Calculated properties

Q: What does r²SCAN+rVV10 give for HfI4 on amorphous Si2N2O with NH2, OH and NH surface densities of 1.7, 3.4 and 3.4 nm⁻² (coverage 0.85 × 10¹⁴ cm⁻², molecular state) (remark: one small patch, and a learned potential made the glass; the surface is metastable, as it has a lower form; a bond of the surface opens)?
A: The deformation energy of the surface is 1.39 eV, the deformation energy of the adsorbate is 0.83 eV, the interaction energy of the deformed adsorbate and surface is -3.84 eV, the nonlocal dispersion term of the adsorption energy is -0.56 eV, the zero-point energy change on adsorption is 0.01 eV and the highest harmonic wavenumber of the adsorbate is 189 cm-1.

Q: What does r²SCAN+rVV10 give for SiCl4 adsorbed on β-Si3N4(0001) with 6.0 Cl and 6.0 NH per nm² (coverage 0.67 per nm², intact)?
A: The deformation energy of the surface is 0.00 eV, the deformation energy of the adsorbate is 0.00 eV, the interaction energy of the deformed adsorbate and surface is -0.31 eV, the nonlocal dispersion term of the adsorption energy is -0.24 eV, the zero-point energy change on adsorption is 0.01 eV and the highest harmonic wavenumber of the adsorbate is 616 cm-1.

Task: estimate the r²SCAN+rVV10 result for adsorbed C2H2 on the distorted bare c-TaN(100) surface (coverage 0.65 × 10¹⁴ cm⁻², molecular state) (remark: the thin slab distorts; the surface is metastable, as it has a lower form; a bond of the surface opens).
Answer: deformation energy of the surface 2.35 eV, deformation energy of the adsorbate 3.78 eV, interaction energy of the deformed adsorbate and surface -8.78 eV, nonlocal dispersion term of the adsorption energy -0.23 eV, zero-point energy change on adsorption 0.12 eV and highest harmonic wavenumber of the adsorbate 3005 cm-1

Task: estimate the r²SCAN+rVV10 result for SO2 adsorbed on Ru(0001) precovered with 1 ML H in fcc hollows (coverage 0.99 × 10¹⁴ cm⁻², molecular state) (remark: a bond of the surface opens).
Answer: deformation energy of the surface 1.12 eV, deformation energy of the adsorbate 0.18 eV, interaction energy of the deformed adsorbate and surface -2.14 eV, nonlocal dispersion term of the adsorption energy -0.33 eV, zero-point energy change on adsorption 0.07 eV and highest harmonic wavenumber of the adsorbate 1237 cm-1

Q: What does r²SCAN+rVV10 give for SiMe3Cl adsorbed on amorphous HfO2 with 6.7 OH per nm² (coverage 0.84 per nm², intact) (remark: one small patch, and a learned potential made the glass)?
A: The deformation energy of the surface is 0.07 eV, the deformation energy of the adsorbate is 0.03 eV, the interaction energy of the deformed adsorbate and surface is -0.96 eV and the nonlocal dispersion term of the adsorption energy is -0.46 eV.

Task: estimate the r²SCAN+rVV10 result for acetone adsorbed on bare NiAl(110) (coverage 1.08 × 10¹⁴ cm⁻², molecular state).
Answer: deformation energy of the surface 0.47 eV, deformation energy of the adsorbate 2.96 eV, interaction energy of the deformed adsorbate and surface -4.34 eV and nonlocal dispersion term of the adsorption energy -0.37 eV

Q: What does r²SCAN+rVV10 give for InMe3 adsorbed on TiN(111), with a full layer of O in the places of the next N, and H on one O in three (coverage 1.08 × 10¹⁴ cm⁻², molecular state) (remark: an idealized termination)?
A: The deformation energy of the surface is 0.10 eV, the deformation energy of the adsorbate is 0.28 eV, the interaction energy of the deformed adsorbate and surface is -1.66 eV and the nonlocal dispersion term of the adsorption energy is -0.46 eV.

Q: What does r²SCAN+rVV10 give for atomic F adsorbed on amorphous Al2O3 with 7.2 F per nm² (coverage 0.90 per nm²) (remark: one small patch, and a learned potential made the glass; the surface is metastable, as it has a lower form; a bond of the surface opens)?
A: The deformation energy of the surface is 5.10 eV, the interaction energy of the deformed adsorbate and surface is -7.72 eV, the nonlocal dispersion term of the adsorption energy is -0.02 eV, the zero-point energy change on adsorption is 0.07 eV and the highest harmonic wavenumber of the adsorbate is 622 cm-1.

Task: estimate the r²SCAN+rVV10 result for H2O/m-ZrO2(001) (clean surface) (coverage 0.93 × 10¹⁴ cm⁻², molecular state) (remark: the surface is metastable, as it has a lower form; at best metastable, as a reacted form is lower in r2SCAN+rVV10).
Answer: deformation energy of the surface 0.21 eV, deformation energy of the adsorbate 0.09 eV, interaction energy of the deformed adsorbate and surface -1.84 eV, nonlocal dispersion term of the adsorption energy -0.16 eV, zero-point energy change on adsorption 0.10 eV and highest harmonic wavenumber of the adsorbate 3753 cm-1

Task: estimate the r²SCAN+rVV10 result for CF2 adsorbed on OH-terminated 4H-SiC(0001), with one OH on each top Si atom (coverage 1.02 × 10¹⁴ cm⁻², molecular state) (remark: an idealized termination; at best metastable, as a reacted form is lower in r2SCAN+rVV10).
Answer: deformation energy of the surface 0.15 eV, deformation energy of the adsorbate 0.00 eV, interaction energy of the deformed adsorbate and surface -0.51 eV, nonlocal dispersion term of the adsorption energy -0.15 eV, zero-point energy change on adsorption 0.05 eV and highest harmonic wavenumber of the adsorbate 1234 cm-1

Task: estimate the r²SCAN+rVV10 result for CF3COOH adsorbed on bare Rh(111) (coverage 1.01 per nm², intact).
Answer: deformation energy of the surface 0.10 eV, deformation energy of the adsorbate 2.48 eV, interaction energy of the deformed adsorbate and surface -3.69 eV and nonlocal dispersion term of the adsorption energy -0.48 eV

Task: estimate the r²SCAN+rVV10 result for O3 on an unpassivated Ge(100) wafer surface, p(2×2) with buckled dimers (coverage 0.78 × 10¹⁴ cm⁻², molecular state) (remark: at best metastable, as a reacted form is lower in r2SCAN+rVV10).
Answer: deformation energy of the surface 0.53 eV, deformation energy of the adsorbate 1.41 eV, interaction energy of the deformed adsorbate and surface -5.73 eV, nonlocal dispersion term of the adsorption energy -0.16 eV, zero-point energy change on adsorption 0.03 eV and highest harmonic wavenumber of the adsorbate 864 cm-1

Q: What does r²SCAN+rVV10 give for adsorbed CF on bare Cu(111) (coverage 1.14 × 10¹⁴ cm⁻², molecular state)?
A: The deformation energy of the surface is 0.07 eV, the deformation energy of the adsorbate is 0.03 eV, the interaction energy of the deformed adsorbate and surface is -3.63 eV, the nonlocal dispersion term of the adsorption energy is -0.16 eV, the zero-point energy change on adsorption is 0.08 eV and the highest harmonic wavenumber of the adsorbate is 1181 cm-1.

Q: What does r²SCAN+rVV10 give for trimethylgallium, Ga(CH3)3, on bare Mo(110) (coverage 0.89 × 10¹⁴ cm⁻², molecular state) (remark: at best metastable, as a reacted form is lower in r2SCAN+rVV10)?
A: The deformation energy of the surface is 0.20 eV, the deformation energy of the adsorbate is 0.64 eV, the interaction energy of the deformed adsorbate and surface is -2.83 eV and the nonlocal dispersion term of the adsorption energy is -0.59 eV.

Task: estimate the r²SCAN+rVV10 result for trisilylamine adsorbed on α-quartz SiO2(0001) with 9.7 geminal silanols per nm² (coverage 0.70 × 10¹⁴ cm⁻², molecular state).
Answer: deformation energy of the surface 0.01 eV, deformation energy of the adsorbate 0.03 eV, interaction energy of the deformed adsorbate and surface -0.53 eV and nonlocal dispersion term of the adsorption energy -0.31 eV

Q: What does r²SCAN+rVV10 give for F2 adsorbed on a free sheet of graphene (coverage 0.77 per nm², intact) (remark: at best metastable, as a reacted form is lower in r2SCAN+rVV10)?
A: The deformation energy of the surface is 0.01 eV, the deformation energy of the adsorbate is 0.42 eV, the interaction energy of the deformed adsorbate and surface is -0.70 eV, the nonlocal dispersion term of the adsorption energy is -0.07 eV, the zero-point energy change on adsorption is -0.01 eV and the highest harmonic wavenumber of the adsorbate is 466 cm-1.

Q: What does r²SCAN+rVV10 give for EtNH2 adsorbed on Si0.5Ge0.5(100)-(2×1), with one H on each dimer atom (coverage 0.82 × 10¹⁴ cm⁻², molecular state) (remark: one random arrangement of the alloy)?
A: The deformation energy of the surface is 0.01 eV, the deformation energy of the adsorbate is 0.01 eV, the interaction energy of the deformed adsorbate and surface is -0.35 eV and the nonlocal dispersion term of the adsorption energy is -0.21 eV.

Task: estimate the r²SCAN+rVV10 result for Si(100)-(2×1) with one OH and one H on each dimer (OH all on the same side of the row) and adsorbed HBr (coverage 0.85 × 10¹⁴ cm⁻², molecular state) (remark: at best metastable, as a reacted form is lower in r2SCAN+rVV10).
Answer: deformation energy of the surface 0.10 eV, deformation energy of the adsorbate 0.15 eV, interaction energy of the deformed adsorbate and surface -0.76 eV, nonlocal dispersion term of the adsorption energy -0.12 eV, zero-point energy change on adsorption 0.03 eV and highest harmonic wavenumber of the adsorbate 1381 cm-1

Task: estimate the r²SCAN+rVV10 result for the aniline/W(110) adsorption system with a clean substrate surface (coverage 0.88 × 10¹⁴ cm⁻², molecular state).
Answer: deformation energy of the surface 0.31 eV, deformation energy of the adsorbate 2.19 eV, interaction energy of the deformed adsorbate and surface -6.19 eV and nonlocal dispersion term of the adsorption energy -0.82 eV

Q: What does r²SCAN+rVV10 give for Hf(NMe2)4 adsorbed on bare RuO2(110) (coverage 0.85 per nm², intact) (remark: partly dissociated, with a bond stretched by over 18%; the slab's magnetism is unchecked; the slab's magnetism is probably much exaggerated; at best metastable, as a reacted form is lower in r2SCAN+rVV10)?
A: The deformation energy of the surface is 1.60 eV, the deformation energy of the adsorbate is 5.13 eV, the interaction energy of the deformed adsorbate and surface is -11.50 eV and the nonlocal dispersion term of the adsorption energy is -1.38 eV.

Task: estimate the r²SCAN+rVV10 result for (3-dimethylaminopropyl)dimethylindium adsorbed on bare β-Ga2O3(010) (coverage 0.73 × 10¹⁴ cm⁻², molecular state) (remark: partly dissociated, with a bond stretched by over 18%; the surface is metastable, as it has a lower form; at best metastable, as a reacted form is lower in r2SCAN+rVV10).
Answer: deformation energy of the surface 1.33 eV, deformation energy of the adsorbate 3.51 eV, interaction energy of the deformed adsorbate and surface -8.15 eV and nonlocal dispersion term of the adsorption energy -0.73 eV

Task: estimate the r²SCAN+rVV10 result for Co(CO)3(NO) adsorbed on hydroxylated anatase TiO2(001) with 4.7 × 10¹⁴ terminal OH per cm² (coverage 0.78 × 10¹⁴ cm⁻², molecular state) (remark: the real surface's reconstruction is left out).
Answer: deformation energy of the surface 0.01 eV, deformation energy of the adsorbate 0.01 eV, interaction energy of the deformed adsorbate and surface -0.61 eV and nonlocal dispersion term of the adsorption energy -0.35 eV

Q: What does r²SCAN+rVV10 give for SiF4 adsorbate on a clean amorphous InGaZnO4 substrate (coverage 0.86 × 10¹⁴ cm⁻², molecular state) (remark: one small patch, and a learned potential made the glass)?
A: The deformation energy of the surface is 1.14 eV, the deformation energy of the adsorbate is 4.21 eV, the interaction energy of the deformed adsorbate and surface is -7.37 eV, the nonlocal dispersion term of the adsorption energy is -0.39 eV, the zero-point energy change on adsorption is 0.03 eV and the highest harmonic wavenumber of the adsorbate is 877 cm-1.

Q: What does r²SCAN+rVV10 give for atomic O adsorbed on fluorinated wurtzite ZnO(10-10), with 11.9 F per nm² (coverage 0.75 per nm²) (remark: the surface is metastable, as it has a lower form; a bond of the surface opens)?
A: The deformation energy of the surface is 1.71 eV, the interaction energy of the deformed adsorbate and surface is -3.81 eV, the nonlocal dispersion term of the adsorption energy is -0.11 eV, the zero-point energy change on adsorption is 0.08 eV and the highest harmonic wavenumber of the adsorbate is 852 cm-1.